Calculated properties

Cu2BaSb2 (space group I4/mmm) by r²SCAN => R(450 nm) 43 %, R(550 nm) 50 %, R(633 nm) 51 %, R(650 nm) 51 %
Al3RuLa2 (space group P63/mmc) by r²SCAN => R(450 nm) 57 %, R(550 nm) 56 %, R(633 nm) 55 %, R(650 nm) 56 %
Sn4InNi2Y4 (space group C2/m) by r²SCAN => R(450 nm) 48 %, R(550 nm) 50 %, R(633 nm) 51 %, R(650 nm) 51 %
Sn3AlSr (space group C2/m) by r²SCAN => R(450 nm) 64 %, R(550 nm) 63 %, R(633 nm) 63 %, R(650 nm) 63 %
Ni4TiHf (space group F-43m) by r²SCAN => R(450 nm) 57 %, R(550 nm) 67 %, R(633 nm) 70 %, R(650 nm) 71 %
bcc niobium by r²SCAN => R(450 nm) 59 %, R(550 nm) 54 %, R(633 nm) 54 %, R(650 nm) 55 %
HfNi2Si3 (space group I4/mmm) by r²SCAN => R(450 nm) 47 %, R(550 nm) 52 %, R(633 nm) 52 %, R(650 nm) 52 %
FeB-type zirconium monogermanide by r²SCAN => R(450 nm) 45 %, R(550 nm) 47 %, R(633 nm) 50 %, R(650 nm) 51 %
YSrS2 (space group R-3m) by r²SCAN => R(450 nm) 5 %, R(550 nm) 10 %, R(633 nm) 52 %, R(650 nm) 57 %
LaScRh (space group P4/nmm) by r²SCAN => R(450 nm) 47 %, R(550 nm) 52 %, R(633 nm) 45 %, R(650 nm) 45 %
CrWSi4 (space group P4/mmm) by r²SCAN => R(450 nm) 49 %, R(550 nm) 47 %, R(633 nm) 45 %, R(650 nm) 45 %
Al6GaAg12 (space group R-3) by r²SCAN => R(450 nm) 68 %, R(550 nm) 72 %, R(633 nm) 74 %, R(650 nm) 75 %